Simulation summary

Formula & Symmetry & System & Method & Remark & Result \\
\hline
Ni(PF$_{3}$)$_{3}$(ads) on (Al,Ni)-terminated NiAl(110) with Al(CH$_{3}$)(ads) already present at 4.9 nm⁻² & - & supercell area of 1.64 nm² & r²SCAN+rVV10//rev-vdW-DF2 & the same calculation in rev-vdW-DF2 missed its lab check on clean surfaces & ΔE$_{f}$ [Ni(s), HF(g), PH$_{3}$(g), H$_{2}$(g) reference] -7.45 eV; change in adsorption energy relative to the clean surface (positive = weaker binding) 0.00 eV \\
monoclinic HfO$_{2}$ & P2$_{1}$/c, monoclinic & Zr$_\text{Hf}$ defect, ground-state configuration in each charge state & HSE06 hybrid DFT & not checked against measurements & P$_{min}$ (q = 0), lowest principal value of the elastic dipole tensor P$_{ij}$ (P > 0 for expansion) 0.2 eV; intermediate eigenvalue of the elastic dipole tensor in charge state 0 (positive for lattice expansion) 0.5 eV; maximum eigenvalue of the elastic dipole tensor P$_{ij}$ for q = 0 (positive = expansive) 0.8 eV \\
MoOCl$_{3}$ adsorbed on the (110) facet of tetragonal-phase MoSi$_{2}$ terminated by molybdenum and silicon & - & - & RPBE//rev-vdW-DF2 & the same calculation in rev-vdW-DF2 missed its lab check & ΔE$_{ads}$ (negative for stable adsorption) -2.73 eV; ΔE$_{f}$ [Mo(s), HCl(g), H$_{2}$O(g), H$_{2}$(g) reference] -3.37 eV \\
the gas-phase dissociation AlI2 → AlI + I & - & - & B2GP-PLYP-D3(BJ)//ωB97X-D3(BJ) & not checked against measurements & bond dissociation energy (BDE) at 0 K 1.70 eV \\
a-In$_{2}$O$_{3}$ & - & In atom (bonded to 5 O at 2.09 to 2.16 Å), defect-free, melt-quenched sample 4 & HSE06 on r²SCAN geometries & such values missed their lab check, which had only other elements; a learned potential made the glass & nuclear quadrupole interaction constant C_Q(¹¹⁵In) 238 MHz \\
clean W(110) & - & tetrakis(dimethylamido)hafnium adsorbed on a full inhibitor layer of methanesulfonic acid (bound by MeSO3H → CH3SO3* + ½ H2; 6.1 per nm²), less one molecule per cell,, surface cell area 1.48 nm² & r²SCAN+rVV10 & not checked against measurements; its electronic state is in doubt & ΔE$_{ads}$ for the molecularly adsorbed state (negative = stable) -0.81 eV \\
gaseous IrBr(CO)3 & - & name: bromotricarbonyliridium & binary-encounter-Bethe (BEB) theory on Hartree-Fock orbitals with an ωB97M-V threshold & not checked against measurements; Hartree-Fock's electronic state may differ from DFT's & total ionisation cross section σ$_{ion}$ for 70 eV electrons 16.4 Å²; total ionisation cross section σ$_{ion}$ for 100 eV electrons 16.4 Å²; total ionisation cross section σ$_{ion}$ for 200 eV electrons 13.5 Å²; total ionisation cross section σ$_{ion}$ for 500 eV electrons 8.21 Å²; total ionisation cross section σ$_{ion}$ for 1000 eV electrons 5.05 Å² \\
GaAs & F-43m & ordered alloy with Si on 1 of 8 Ga sites, neutral Ga7SiAs8 cell of symmetry F-43m, in tension along [111], other stresses relaxed & r2SCAN meta-GGA & - & minimum Ga–As distance at maximum stress among atoms that are neighbors in the unstrained crystal 2.45 Å; maximum Ga–As bond length at peak stress (bonds as defined in the unstrained crystal) 2.95 Å; minimum Si–As distance at maximum stress among atoms that are neighbors in the unstrained crystal 2.42 Å; maximum Si–As bond length at peak stress (bonds as defined in the unstrained crystal) 2.89 Å \\
gas-phase reaction V(OtBu)4 → V(OtBu)3 + OtBu & - & - & ωB97M-V//PBE0-D3(BJ) & not checked against measurements & bond dissociation enthalpy at 298 K 346.8 kJ/mol; Gibbs free energy change of the reaction at 298 K and 1 bar 274 kJ/mol; Gibbs free energy change of the reaction at 500 K and 1 bar 224 kJ/mol; Gibbs free energy change of the reaction at 700 K and 1 bar 175 kJ/mol \\
gas-phase dissociative electron attachment e⁻ + GeMe2(SiH3) → GeMe2 + SiH3⁻ & - & - & B2GP-PLYP-D3(BJ)//ωB97X-D3(BJ) & not checked against measurements; a structure keeps a stray imaginary mode & E$_{th}$ (thermochemical, 0 K) 0.71 eV \\
BuOH adsorbed on 4H-SiC(0001), with one OH on each top Si atom & - & undissociated, 1.02 molecules/nm² & r²SCAN+rVV10 & an idealized termination & shortest H···O hydrogen-bond distance (surface O-H donor) 1.62 Å; largest change in O-H bond length on adsorption 0.015 Å \\
amorphous indium gallium zinc oxide (In:Ga:Zn = 1:2:1 in atomic ratio) with interstitial hydrogen & - & averaged over sites & HSE06 (relaxed in HSE06) & a learned potential made the glass; not checked against measurements; the RPA puts such levels lower in energy & level depth E$_{C}$ − ε(+1/-1) with charge -1 limited to the hydride form -0.62 eV \\
HfZrO4 & Pc & interstitial O next to interstitial O, an ordered alloy, in its lowest form at each charge & HSE06 hybrid DFT & not checked against measurements & relaxation volume ΔV$_{rel}$ of the 0 charge state 12.6 Å^3; slope of the defect formation energy versus biaxial strain in the (001) plane (tensile positive) for charge state 0 -108 meV/%; formation energy change per unit tensile strain under [100] uniaxial stress, defect charge 0 -62 meV/% \\
clean Si(100)-p(2×2) with buckled dimers & - & N atom (in C9H24HfN3; bonded to 2 C and Hf, and to Si of the surface) of the adsorbed product of the step Hf(NEtMe)4 → Hf(NEtMe)3* + NEtMe*, 0.85 nm⁻² coverage & PBEsol ΔSCF on r²SCAN+rVV10 geometries & its lab check passed, but had no case like this; the product may have lower forms & binding energy E$_{b}$ of the nitrogen 1s level with respect to the vacuum level of the surface without adsorbates (calibrated to one measured line) 404.45 eV \\
the gas-phase dissociative ionization e⁻ + YCl2(NHMe) → YCl(NHMe) + Cl⁺ + 2 e⁻ & - & - & r²SCAN-D4//ωB97X-D3(BJ) & not checked against measurements & E$_{th}$ (thermochemical, 0 K) 18.43 eV \\
Al$_{0.67}$Sc$_{0.33}$N in the NaCl (B1) structure containing 2.08% boron on the metal sites & - & fully relaxed Al$_{31}$Sc$_{16}$BN$_{48}$ supercell, one special quasi-random structure & r²SCAN+rVV10 & not checked against measurements & unit-cell parameter a 4.216 Å \\
HfO$_{2}$, polar orthorhombic Pca21 structure, O sublattice 6.25% vacant with no charge compensation & - & stress-free Hf$_{32}$O$_{60}$ supercell, uniform polarization switching through the Pbcm phase, oxygen passing through the cation planes & HSE06 on r²SCAN+rVV10 geometries & - & theoretical band gap E$_{g}$ (at the transition state) 2.25 eV \\
CH$_{2}$CHCH$_{2}$-precovered Rh(111) (3.0 CH$_{2}$CHCH$_{2}$ per nm²) with adsorbed NH$_{2}$ & - & supercell area of 1.01 nm² & optB88-vdW//rev-vdW-DF2 & the same calculation in rev-vdW-DF2 missed its lab check on clean surfaces & formation energy referenced to gas-phase NH$_{3}$ and H$_{2}$ -0.27 eV; change in adsorption energy relative to the clean surface (positive = weaker binding) 0.21 eV \\
Hf$_{5}$Al$_{3}$ & P6$_{3}$/mcm, hexagonal & - & optB88-vdW//rev-vdW-DF2 & has imaginary modes & ΔE$_{f}$ -0.28 eV/atom \\
adlayer of acac on Ni/Si-terminated NiSi(010) (axes b < a < c) & - & 1.73 nm² cell, acac: acetylacetonate & r²SCAN+rVV10//rev-vdW-DF2 & not checked against measurements & mean energy of formation per adspecies at a surface density of 0.6 nm⁻², relative to CH$_{4}$(g), H$_{2}$O(g) and H$_{2}$(g) 2.74 eV; mean energy of formation per adspecies at a surface density of 1.2 nm⁻², relative to CH$_{4}$(g), H$_{2}$O(g) and H$_{2}$(g) 2.75 eV; mean energy of formation per adspecies at a surface density of 1.7 nm⁻², relative to CH$_{4}$(g), H$_{2}$O(g) and H$_{2}$(g) 2.87 eV; mean energy of formation per adspecies at a surface density of 2.3 nm⁻², relative to CH$_{4}$(g), H$_{2}$O(g) and H$_{2}$(g) 2.98 eV; mean energy of formation per adspecies at a surface density of 2.9 nm⁻², relative to CH$_{4}$(g), H$_{2}$O(g) and H$_{2}$(g) 3.50 eV; mean energy of formation per adspecies at a surface density of 3.5 nm⁻², relative to CH$_{4}$(g), H$_{2}$O(g) and H$_{2}$(g) 3.89 eV \\
adlayer of N(CH$_{3}$)$_{2}$ on the Si-terminated (10$\bar{1}$2) surface of NbSi$_{2}$ & - & supercell area of 1.53 nm² & rev-vdW-DF2 & not checked against measurements; the surface itself rearranges; a forced packing, past saturation & mean energy of formation per adspecies at a surface density of 6.5 nm⁻², relative to CH$_{4}$(g), NH$_{3}$(g) and H$_{2}$(g) 1.77 eV; mean energy of formation per adspecies at a surface density of 7.2 nm⁻², relative to CH$_{4}$(g), NH$_{3}$(g) and H$_{2}$(g) 2.19 eV \\
clean TiN(100) surface & - & reaction Hf(NMe2)4 → C8H23HfN4* + H* (by C-H scission, on the surface's metal atoms; Hf(NMe2)4 = tetrakis(dimethylamido)hafnium) at a full inhibitor layer of 3-hexyne (bound by hexyne → C6H9* + ½ H2; 2.8 per nm²), surface cell area 1.78 nm² & optB88-vdW//r²SCAN+rVV10 & not checked against measurements; from a constrained structure, not a true saddle; its electronic state is in doubt & activation energy from the adsorbed state 1.60 eV \\
Al$_{3}$Sc & Pm$\bar{3}$m, cubic & Ni replacing Sc at an intrinsic superlattice stacking fault with (111) fault plane, one half-crystal displaced by 1/3[$\bar{1}$$\bar{1}$2] relative to the other & r2SCAN meta-GGA & - & Bader charge of Ni at the site nearest the fault plane -2.20 e; nearest-neighbour distance of Ni at the site closest to the fault plane 2.329 Å; QTAIM charge of Ni at a site remote from the fault -2.17 e; Ni nearest-neighbour distance far from the fault plane 2.393 Å; ΔV$_{rel}$ at a site remote from the fault plane -5.6 Å^3 \\
additional O atom in a-Ta$_{50}$C$_{25}$N$_{25}$ & - & no ZPVE, mean of per-cell values & PBEsol on rescaled r²SCAN geometries & not checked against measurements; a most stable site has a host atom moved to another place, and a lower one may have been missed; a learned potential made the glass & solution energy per atom at the most stable site relative to triplet O$_{2}$ gas -3.94 eV \\